| Compound | System | Functional | Remark | Result |
|---|---|---|---|---|
| CF₃* → CF₂* + F* on Rh(100) | - | harmonic transition-state theory on rev-vdW-DF2 | this method missed its lab check on barriers | log₁₀ of the forward rate constant k_f (s⁻¹) at 200 °C 9.4; log₁₀ of the forward rate constant k_f (s⁻¹) at 300 °C 10.1; log₁₀ of the forward rate constant k_f (s⁻¹) at 400 °C 10.5; log10(k_rev/s⁻¹) at 300 °C, per site at unit coverages 5.1 |
| formation of NO* and N* from N₂O* on the Mo(110) slab with Cp preadsorbed at a surface density of 2.3 nm⁻² | supercell area of 1.75 nm² | harmonic transition-state theory on optB88-vdW//rev-vdW-DF2 | the same calculation in rev-vdW-DF2 missed its lab check on clean surfaces' barriers; an adsorbed state may be short-lived; it may split as it lands | log₁₀ of the forward rate constant k_f (s⁻¹) at 200 °C 8.5; log₁₀ of the forward rate constant k_f (s⁻¹) at 300 °C 9.3; log₁₀ of the forward rate constant k_f (s⁻¹) at 400 °C 9.9 |
| the reaction H2O2* → 2 OH* on Pt(111) | - | harmonic transition-state theory on optB88-vdW//rev-vdW-DF2 | the same calculation in rev-vdW-DF2 missed its lab check on barriers | log₁₀ of the forward rate constant k_f (s⁻¹) at 200 °C 11.1; log₁₀ of the forward rate constant k_f (s⁻¹) at 300 °C 11.3; log₁₀ of the forward rate constant k_f (s⁻¹) at 400 °C 11.5; log10(k_rev/s⁻¹) at 300 °C, per site at unit coverages -1.4; log10 γ at 300 °C, γ = reaction probability per gas-surface collision -0.2 |
| step Ru(acac)2(CO)₂* → Ru(acac)(CO)₂* + acac* on an Ru(0001) slab carrying 4.4 preadsorbed C₂H₅ per nm² | 1.59 nm² cell, acac: acetylacetonate | harmonic transition-state theory on optB88-vdW//rev-vdW-DF2 | the same calculation in rev-vdW-DF2 missed its lab check on clean surfaces' barriers; the layer rearranges into a higher form than its reference, and a lower one may exist; the search may have missed a lower arrangement of the layer; a lower path may have been missed; may be too fast, as any rise to the separated fragments isn't counted | log₁₀ of the forward rate constant k_f (s⁻¹) at 200 °C -0.5; log₁₀ of the forward rate constant k_f (s⁻¹) at 300 °C 2.1; log₁₀ of the forward rate constant k_f (s⁻¹) at 400 °C 3.9 |
| the reaction Hacac* → acac* + H* on Ir(100) | Hacac: acetylacetone (enol), acac: acetylacetonate | harmonic transition-state theory on RPBE//rev-vdW-DF2 | - | log₁₀ of the forward rate constant k_f (s⁻¹) at 200 °C 6.0; log₁₀ of the forward rate constant k_f (s⁻¹) at 300 °C 7.4; log₁₀ of the forward rate constant k_f (s⁻¹) at 400 °C 8.3; log10(k_rev/s⁻¹) at 300 °C, per site at unit coverages 4.5; log10 γ at 300 °C, γ = reaction probability per gas-surface collision -9.6 |
| reaction Ni(dmap)2* → Ni(dmap)* + dmap* on Al/Ni-terminated NiAl(110) precovered with 12.2 Al per nm² | 1.64 nm² cell, dmap: 1-dimethylamino-2-propoxide | harmonic transition-state theory on optB88-vdW//rev-vdW-DF2 | the same calculation in rev-vdW-DF2 missed its lab check on clean surfaces' barriers; the saddle is mainly another motion than the bond's breaking; may be too fast, as any rise to the separated fragments isn't counted; DFT didn't follow the whole path; further bonds break past the saddle | log₁₀ of the forward rate constant k_f (s⁻¹) at 200 °C 11.8; log₁₀ of the forward rate constant k_f (s⁻¹) at 300 °C 12.0; log₁₀ of the forward rate constant k_f (s⁻¹) at 400 °C 12.2; log10 γ at 300 °C, γ = reaction probability per gas-surface collision 0.0 |
| reaction Al(CH3)2(Cp)* → Al(CH3)(Cp)* + CH3* on Al/Cu-terminated η2-CuAl(001) (axes b < c < a) | - | harmonic transition-state theory on rev-vdW-DF2 | this method missed its lab check on barriers | log₁₀ of the forward rate constant k_f (s⁻¹) at 200 °C 11.7; log₁₀ of the forward rate constant k_f (s⁻¹) at 300 °C 11.8; log₁₀ of the forward rate constant k_f (s⁻¹) at 400 °C 11.9; log10(k_rev/s⁻¹) at 300 °C, per site at unit coverages 11.0; log10 γ at 300 °C, γ = reaction probability per gas-surface collision 0.0 |
| the reaction Al(CH3)Cl* → AlCl* + CH3* on Al/Rh-terminated RhAl(110) precovered with 5.9 Al(CH3) per nm² | 1.01 nm² cell | harmonic transition-state theory on optB88-vdW//rev-vdW-DF2 | the same calculation in rev-vdW-DF2 missed its lab check on clean surfaces' barriers; the layer rearranges into a higher form than its reference, and a lower one may exist; a lower path, on which other bonds change too, may exist; only an estimate, as no saddle converged | log₁₀ of the forward rate constant k_f (s⁻¹) at 200 °C -25.3; log₁₀ of the forward rate constant k_f (s⁻¹) at 300 °C -18.6; log₁₀ of the forward rate constant k_f (s⁻¹) at 400 °C -14.0; log10(k_rev/s⁻¹) at 300 °C, per site at unit coverages -7.4 |
| reaction Hf(CH3)(NH3)Cp2* → Hf(NH3)Cp2* + CH3* on Hf/N-terminated HfN(100) | - | harmonic transition-state theory on RPBE//rev-vdW-DF2 | only an estimate, as no saddle converged | log₁₀ of the forward rate constant k_f (s⁻¹) at 200 °C 10.1; log₁₀ of the forward rate constant k_f (s⁻¹) at 300 °C 10.7; log₁₀ of the forward rate constant k_f (s⁻¹) at 400 °C 11.0; log10(k_rev/s⁻¹) at 300 °C, per site at unit coverages 7.9 |
| the reaction HI* + O* → OH* + I* on Al-terminated D023-ZrAl3(110) | - | harmonic transition-state theory on rev-vdW-DF2 | this method missed its lab check on barriers; no saddle was found on the path | log10 of the site-normalized forward rate constant in s⁻¹ at unit coverages, 200 °C 11.4; log10 of the site-normalized forward rate constant in s⁻¹ at unit coverages, 300 °C 11.7; log10 of the site-normalized forward rate constant in s⁻¹ at unit coverages, 400 °C 12.0; log10(k_rev/s⁻¹) at 300 °C, per site at unit coverages 1.1 |